When the gas-phase reaction [Pb(NMe2)2]2 → 2 Pb(NMe2)2 is calculated with a collision-limit estimate on r²SCAN-D4//PBE0-D3(BJ) (remark: not checked against measurements), the log10 of the upper-bound first-order rate constant (s⁻¹) in the high-pressure limit at 200 °C is 5.1, the log10 of the upper-bound first-order rate constant (s⁻¹) in the high-pressure limit at 300 °C is 7.8 and the log10 of the upper-bound first-order rate constant (s⁻¹) in the high-pressure limit at 400 °C is 9.6. We ran a collision-limit estimate on PBE0-D3(BJ) on the gas-phase reaction SnF3(OH) → SnF2(OH) + F (remark: not checked against measurements) and found that its log10 of the upper-bound first-order rate constant (s⁻¹) in the high-pressure limit at 200 °C is -30.8, its log10 of the upper-bound first-order rate constant (s⁻¹) in the high-pressure limit at 300 °C is -22.4 and its log10 of the upper-bound first-order rate constant (s⁻¹) in the high-pressure limit at 400 °C is -16.4. We ran a collision-limit estimate on ωB97M-V//PBE0-D3(BJ) on the gas-phase reaction LaCp3(AsH3) → LaCp3 + AsH3 (remark: not checked against measurements; at the collision or kT/h limit) and found that its log10 of the upper-bound first-order rate constant (s⁻¹) in the high-pressure limit at 300 °C is 13.1. We ran a collision-limit estimate on r²SCAN-D4//PBE0-D3(BJ) on the gas-phase reaction Hf(SiH3)(OMe)3 → Hf(OMe)3 + SiH3 (remark: not checked against measurements) and found that its log10 of the upper-bound first-order rate constant (s⁻¹) in the high-pressure limit at 200 °C is -9.1, its log10 of the upper-bound first-order rate constant (s⁻¹) in the high-pressure limit at 300 °C is -4.1 and its log10 of the upper-bound first-order rate constant (s⁻¹) in the high-pressure limit at 400 °C is -0.6. When the gas-phase reaction Ir(acac)(CO)2 → Ir(acac)(CO) + CO (acac: acetylacetonato) is calculated with a collision-limit estimate on r²SCAN-D4//PBE0-D3(BJ) (remark: not checked against measurements), the log10 of the upper-bound first-order rate constant (s⁻¹) in the high-pressure limit at 200 °C is -15.8, the log10 of the upper-bound first-order rate constant (s⁻¹) in the high-pressure limit at 300 °C is -9.9 and the log10 of the upper-bound first-order rate constant (s⁻¹) in the high-pressure limit at 400 °C is -5.7. When the gas-phase reaction PdCp(allyl) → PdCp + allyl is calculated with a collision-limit estimate on ωB97M(2)//PBE0-D3(BJ) (remark: not checked against measurements; a structure keeps a stray imaginary mode), the log10 of the upper-bound first-order rate constant (s⁻¹) in the high-pressure limit at 200 °C is -16.0, the log10 of the upper-bound first-order rate constant (s⁻¹) in the high-pressure limit at 300 °C is -9.7 and the log10 of the upper-bound first-order rate constant (s⁻¹) in the high-pressure limit at 400 °C is -5.3. We ran a collision-limit estimate on r²SCAN-D4//PBE0-D3(BJ) on the gas-phase reaction Y(OtBu)3 → Y(OtBu)2 + OtBu (remark: not checked against measurements) and found that its log10 of the upper-bound first-order rate constant (s⁻¹) in the high-pressure limit at 200 °C is -29.9, its log10 of the upper-bound first-order rate constant (s⁻¹) in the high-pressure limit at 300 °C is -21.3 and its log10 of the upper-bound first-order rate constant (s⁻¹) in the high-pressure limit at 400 °C is -15.3. We ran a collision-limit estimate on PBE0-D3(BJ) on the gas-phase reaction TiCl3(NH2) → TiCl2(NH2) + Cl (remark: not checked against measurements) and found that its log10 of the upper-bound first-order rate constant (s⁻¹) in the high-pressure limit at 200 °C is -25.7, its log10 of the upper-bound first-order rate constant (s⁻¹) in the high-pressure limit at 300 °C is -18.4 and its log10 of the upper-bound first-order rate constant (s⁻¹) in the high-pressure limit at 400 °C is -13.2.